compound, symmetry, method, bulk modulus B [GPa]
copper indium tin antimonide (Cu₂InSnSb₂), "R3m, No. 160", DFT-HSE06, 66
RuPSe, P21/c, PET-OMAD-S (machine-learned potential), 158